First-principles data

When a Zn atom (bonded to 4 O; to 5 O without the defect; 2.49 Å from the defect) at an O vacancy holding one H (charge +1; as H on metal; the missing O was bonded to 2 In, 1 Ga and 1 Zn; nearest metals Ga at 1.7 Å, In at 2.2 Å, In at 2.5 Å, Zn at 2.5 Å and Ga at 3.2 Å) in amorphous In-Ga-Zn oxide (In:Ga:Zn = 2:1:3) is calculated with r2SCAN (remark: not checked against measurements; a learned potential made the glass; without the cell's charged background, about 0.2 eV higher per unit of positive charge; with the core hole its sign may differ), the Zn 1s binding energy shift in the initial-state approximation, relative to the Zn mean in the pristine film is 0.16 eV and the Zn 1s binding energy shift without final-state effects, relative to the same atom in the absence of the defect is 0.02 eV.

We ran r2SCAN on a Zn atom (bonded to 4 O; 2.99 Å from the defect) at an O vacancy with one H 2.9 Å away (charge -1; as H on metal; the missing O was bonded to 1 Ga and 3 Zn; the metals nearest to the vacant site are Zn at 1.7 Å, Ga at 1.7 Å, Zn at 1.7 Å, Zn at 2.6 Å and Zn at 2.9 Å) in amorphous In-Ga-Zn-O (In:Ga:Zn = 1:3:6) (remark: not checked against measurements; a learned potential made the glass; metals trap two of the electrons, and in HSE06 such forms are almost never as stable as charge +1; without the cell's charged background, about 0.2 eV higher per unit of positive charge; with the core hole its sign may differ) and found that its Zn 1s binding energy shift in the initial-state approximation, relative to the Zn mean in the pristine film is 0.13 eV and its Zn 1s binding energy shift without final-state effects, relative to the same atom in the absence of the defect is 0.07 eV.

When a Zn atom (neighbours O at 1.97, 2.02 and 2.03 Å; H at 1.62 Å; nearest metal Zn at 2.72 Å; 1.62 Å from the defect) at an O vacancy with one H 2.8 Å away (charge -1; as H on metal; the missing O was bonded to 3 Ga; the metals nearest to the vacant site are Ga at 1.5 Å, Ga at 1.6 Å, Ga at 2.5 Å, Zn at 3.3 Å and Zn at 3.7 Å) in a-GaZnO (Ga:Zn = 1:2) is calculated with r2SCAN (remark: not checked against measurements; a learned potential made the glass; metals trap two of the electrons, and in HSE06 such forms are almost never as stable as charge +1; without the cell's charged background, about 0.2 eV higher per unit of positive charge; with the core hole its sign may differ), the Zn 1s binding energy shift in the initial-state approximation, relative to the Zn mean in the pristine film is -0.01 eV and the Zn 1s binding energy shift without final-state effects, relative to the same atom in the absence of the defect is -0.94 eV.

We ran r2SCAN on a Zn atom (bonded to 4 O; 3.43 Å from the defect) at an O vacancy (charge 0; the missing O was bonded to 4 Zn; nearest metals Zn at 1.6 Å, Zn at 1.7 Å, Zn at 1.8 Å, Zn at 2.4 Å and Zn at 3.4 Å) in a-InZnO (In:Zn = 1:2) (remark: not checked against measurements; a learned potential made the glass; with the core hole its sign may differ) and found that its Zn 1s binding energy shift in the initial-state approximation, relative to the Zn mean in the pristine film is 0.23 eV and its Zn 1s binding energy shift without final-state effects, relative to the same atom in the absence of the defect is -0.01 eV.

We ran r2SCAN on a Zn atom (bonded to 5 O; 3.53 Å from the defect) at an O vacancy (charge 0; the missing O was bonded to 4 Zn; nearest metals Zn at 1.5 Å, Zn at 1.8 Å, Zn at 1.9 Å, Zn at 2.5 Å and Zn at 3.3 Å) in a-GaZnO (Ga:Zn = 1:5) (remark: not checked against measurements; a learned potential made the glass; with the core hole its sign may differ) and found that its Zn 1s binding energy shift in the initial-state approximation, relative to the Zn mean in the pristine film is 0.12 eV and its Zn 1s binding energy shift without final-state effects, relative to the same atom in the absence of the defect is 0.02 eV.

When a Zn atom (bonded to 4 O; 3.25 Å from the defect) at interstitial H (charge -1; as H on metal; nearest metals Zn at 1.6 Å, Zn at 1.8 Å, Zn at 2.2 Å, Zn at 3.3 Å and Zn at 3.3 Å) in a-InZnO (In:Zn = 1:5) is calculated with r2SCAN (remark: not checked against measurements; a learned potential made the glass; usually not the lowest form at this charge; includes a lasting rearrangement of the glass; without the cell's charged background, about 0.2 eV higher per unit of positive charge; with the core hole its sign may differ), the Zn 1s binding energy shift in the initial-state approximation, relative to the Zn mean in the pristine film is -0.26 eV and the Zn 1s binding energy shift without final-state effects, relative to the same atom in the absence of the defect is -0.14 eV.

We ran r2SCAN on a Zn atom (bonded to 4 O; 3.72 Å from the defect) at an O vacancy (charge 0; the missing O was bonded to 2 Ga and 1 Zn; nearest metals Ga at 1.5 Å, Ga at 1.7 Å, Zn at 2.6 Å, Zn at 3.2 Å and Ga at 3.6 Å) in amorphous Ga-Zn oxide (Ga:Zn = 2:1) (remark: not checked against measurements; a learned potential made the glass; with the core hole its sign may differ) and found that its Zn 1s binding energy shift in the initial-state approximation, relative to the Zn mean in the pristine film is -0.35 eV and its Zn 1s binding energy shift without final-state effects, relative to the same atom in the absence of the defect is 0.09 eV.

We ran r2SCAN on a Zn atom (bonded to 4 O; 2.59 Å from the defect) at interstitial H (charge -1; as a hydroxyl; nearest metals Ga at 2.3 Å, Zn at 2.6 Å, In at 2.7 Å, Ga at 2.7 Å and Ga at 3.0 Å) in amorphous In-Ga-Zn oxide (In:Ga:Zn = 3:2:1) (remark: not checked against measurements; a learned potential made the glass; it may ionize in a larger cell; metals trap two of the electrons, and in HSE06 such forms are almost never as stable as charge +1; without the cell's charged background, about 0.2 eV higher per unit of positive charge; with the core hole its sign may differ) and found that its Zn 1s binding energy shift in the initial-state approximation, relative to the Zn mean in the pristine film is 0.26 eV and its Zn 1s binding energy shift without final-state effects, relative to the same atom in the absence of the defect is -0.05 eV.